Simulation summary

compound  symmetry  system  method  remark  result
c-BN  -  interstitial Cr  r2SCAN with HSE06 band edges  a lower state may be missing; such peaks were too low in GaN  photoluminescence peak energy for radiative recombination of a valence-band hole with the defect in charge state 0 2.43 eV
rutile O₂Ti  -  interstitial K  r2SCAN with HSE06 band edges + a polaron self-interaction correction  a lower state may be missing; such peaks were too low in GaN  photoluminescence peak energy for radiative recombination of a valence-band hole with the defect in charge state 0 2.49 eV
rhombohedral YOF  R-3m  Sn on Y's site  r2SCAN with HSE06 band edges  such peaks were too low in GaN; this method missed its lab check on levels  photoluminescence peak energy for radiative recombination of a valence-band hole with the defect in charge state -1 2.16 eV
baddeleyite-type HfO₂  -  interstitial Au  r2SCAN with HSE06 band edges  a lower state may be missing; the carriers may be the host's own; such peaks were too low in GaN  photoluminescence peak energy for radiative recombination of a valence-band hole with the defect in charge state -1 2.46 eV
2H-Se₂W  -  Ca dopant on a W site  r2SCAN+rVV10 with HSE06 band edges  such peaks were too low in GaN  photoluminescence peak energy for radiative recombination of a valence-band hole with the defect in charge state -2 1.01 eV
2H-MoS₂  -  interstitial Ta  r2SCAN+rVV10 with HSE06 band edges  a lower state may be missing; such peaks were too low in GaN  photoluminescence peak energy for radiative recombination of a valence-band hole with the defect in charge state +1 0.90 eV
c-In₂O₃  -  Mn dopant on an In site, 24d Wyckoff site with 6 oxygen neighbors, average site–O distance 2.19 Å  r2SCAN with HSE06 band edges  the carriers may be the host's own; a charge may not be stable; such peaks were too low in GaN; this method missed its lab check on levels  PL band maximum ħω_max for radiative capture of a CBM electron in charge state +2 1.42 eV
sinoite (N₂OSi₂)  -  interstitial W  r2SCAN with HSE06 band edges  a lower state may be missing; a charge may not be stable; such peaks were too low in GaN  PL band maximum ħω_max for radiative capture of a CBM electron in charge state +1 2.08 eV
3C-SiC  F-43m  Be on Si's site  r2SCAN with HSE06 band edges  such peaks were too low in GaN  photoluminescence peak energy for radiative recombination of a valence-band hole with the defect in charge state -2 1.13 eV
HfZrO4  P-1  Si on O's site, an ordered alloy, on the 2i site with 1 Hf + 2 Zr + 1 O neighbours at a mean 2.20 Å  r2SCAN with HSE06 band edges  such peaks were too low in GaN  photoluminescence peak energy for radiative recombination of a valence-band hole with the defect in charge state 0 3.19 eV
B-Ta2O5  C2/c  interstitial H  r2SCAN with HSE06 band edges + a polaron self-interaction correction  a lower state may be missing; a charge may not be stable; such peaks were too low in GaN; not checked against measurements  photoluminescence peak energy for radiative recombination of a valence-band hole with the defect in charge state 0 3.53 eV
CaF2  Fm-3m  W on Ca's site  r2SCAN with HSE06 band edges  such peaks were too low in GaN  photoluminescence peak energy for radiative recombination of a valence-band hole with the defect in charge state +1 2.90 eV
InAl7N8  Cm  interstitial O, an ordered alloy  r2SCAN with HSE06 band edges  a lower state may be missing; such peaks were too low in GaN  PL band maximum ħω_max for radiative capture of a CBM electron in charge state +1 2.27 eV
cristobalite-like GeSe₂  I4̄2d  Ta dopant on a Ge site  r2SCAN+rVV10 with HSE06 band edges  such peaks were too low in GaN; this method missed its lab check on levels  PL band maximum ħω_max for radiative capture of a CBM electron in charge state +1 1.14 eV
paratellurite (O₂Te)  -  interstitial N  r2SCAN with HSE06 band edges  a lower state may be missing; such peaks were too low in GaN  PL band maximum ħω_max for radiative capture of a CBM electron in charge state +3 1.10 eV
wurtzite GaN  -  W dopant on a Ga site  r2SCAN with HSE06 band edges  an unsure finite-size correction; such peaks were too low in GaN  PL band maximum ħω_max for radiative capture of a CBM electron in charge state +3 1.20 eV